We ran r2SCAN+rVV10 on octafluorocyclobutane adsorbed on bare Mo(110) (undissociated, 0.89 molecules/nm²) and found that its Bader charge on the adsorbate (net, positive for electron loss) is -0.12 e and its work function change upon adsorption is -0.27 eV.
When WOCl4 adsorbed on Si(111), with one H on each top Si atom (coverage 0.87 per nm², intact) is calculated with r2SCAN+rVV10 (remark: the gap nearly closes, so it's sensitive to the cell and method), the Bader charge on the adsorbate (net, positive for electron loss) is -0.11 e and the vacuum energy level shift on adsorption is 0.59 eV.
When AlMe2Cl adsorbed on bare rutile SnO2(110) (coverage 0.78 per nm², intact) is calculated with r2SCAN+rVV10 (remark: at best metastable, as a reacted form is lower in r2SCAN+rVV10), the Bader charge on the adsorbate (net, positive for electron loss) is 0.22 e and the vacuum energy level shift on adsorption is -0.01 eV.
We ran r2SCAN+rVV10 on HNMe2 adsorbed on bare θ-TaN(0001), ending in Ta (undissociated, 1.12 molecules/nm²) (remark: the surface is metastable, as it has a lower form) and found that its Bader charge on the adsorbate (net, positive for electron loss) is -0.03 e and its work function change upon adsorption is -1.24 eV.
When TiCp adsorbed on Al-terminated γ-TiAl(110) is calculated with rev-vdW-DF2, the Bader charge on the adsorbate (net) is 0.47 e, the adsorbate-induced work function change, one adsorbate per 1.37 nm² is -0.17 eV and the harmonic ν$_{max}$ of the adsorbate is 3152 cm-1.
We ran r2SCAN+rVV10 on GaCl$_3$ on bare CoSi$_2$(111) terminated by a Si-Co-Si trilayer (undissociated, 0.91 molecules/nm²) (remark: partly dissociated, with a bond stretched by over 18%; at best metastable, as a reacted form is lower in r2SCAN+rVV10) and found that its Bader charge on the adsorbate (net, positive for electron loss) is -0.86 e and its work function change upon adsorption is 0.15 eV.
We ran rev-vdW-DF2 on atomic hydrogen bound to Rh(111) in the presence of 2.5 preadsorbed acac ligands per nm² (1.57 nm² cell, acac: acetylacetonate) and found that its Bader charge on the adsorbate (net) is -0.16 e, its adsorption-induced work function change is -0.01 eV and its harmonic ν$_{max}$ of the adsorbate is 1186 cm-1.
When F$_2$ on α-cristobalite SiO$_2$(101) with 2.4 trimethylsiloxy and 2.4 OH groups per nm² (undissociated, 0.61 molecules/nm²) is calculated with r2SCAN+rVV10 (remark: one of several forms of this termination; at best metastable, as a reacted form is lower in r2SCAN+rVV10), the Bader charge on the adsorbate (net, positive for electron loss) is -0.09 e and the vacuum energy level shift on adsorption is -0.01 eV.
When Mo(OH)Cl2 adsorbed on Mo/N-terminated β-Mo2N(001) is calculated with rev-vdW-DF2 (remark: some starts fell apart, so it may be short-lived), the Bader charge on the adsorbate (net) is -0.97 e, the adsorbate-induced work function change, one adsorbate per 1.08 nm² is 0.21 eV and the harmonic ν$_{max}$ of the adsorbate is 3546 cm-1.
We ran rev-vdW-DF2 on Sc(Me-amd)2 adsorbed on Al/Sc-terminated Al3Sc(111) (Me-amd: N,N'-dimethylacetamidinate) and found that its Bader charge on the adsorbate (net) is 0.34 e, its adsorbate-induced work function change, one adsorbate per 2.03 nm² is -0.83 eV and its harmonic ν$_{max}$ of the adsorbate is 3062 cm-1.
When SiCl adsorbed on Co/Si-terminated CoSi(100) is calculated with rev-vdW-DF2, the Bader charge on the adsorbate (net) is -0.13 e, the adsorbate-induced work function change, one adsorbate per 1.17 nm² is 0.26 eV and the harmonic ν$_{max}$ of the adsorbate is 259 cm-1.
We ran rev-vdW-DF2 on the CH$_2$C(CH)CH$_2$/Ru(0001) adsorption system and found that its Bader charge on the adsorbate (net) is -0.62 e, its adsorbate-induced work function change, one adsorbate per 1.02 nm² is -0.56 eV and its harmonic ν$_{max}$ of the adsorbate is 3088 cm-1.